Simulation summary

Crystal  Symmetry  System  Method  Remark  Result
ZrOSe  P4/nmm, tetragonal  -  r2SCAN+rVV10  -  ρ_calc 6.92 g/cm^3; energy relative to competing phases 20 meV per atom; atomisation energy per atom 6.51 eV per atom
BiNbO4 (bismuth niobium oxide)  Imm2, orthorhombic  -  r2SCAN  -  heat of formation -2.2 eV per atom
BaGe2NbN5  R3m  -  r2SCAN  -  heat of formation -0.6 eV per atom
Li2Ba4TiTcO6F6  I4/mmm, tetragonal  -  r2SCAN+rVV10  -  bulk modulus B0 114 GPa
Y2MnMoO6 (yttrium manganese molybdenum oxide)  P21/c, monoclinic  -  r2SCAN+U  -  largest local moment 4.18 μ_B; μ_0M_s 0.29 T; ferromagnetic stabilization energy relative to the lowest competing magnetic order -20 meV per magnetic atom
HgGaTeSeI  Cm, monoclinic  -  r2SCAN+rVV10  -  ρ_calc 6.29 g/cm^3; atomisation energy per atom 2.51 eV per atom
tetragonal Nb5Ge3  -  -  r2SCAN  the crystal is unstable  energy liberated on incorporation of H2 1.07 eV per molecule
RbF (rubidium fluoride)  Cmcm, orthorhombic  (0 1 0) slab  r2SCAN  perhaps lowered by a distortion  surface energy 0.3 J m⁻²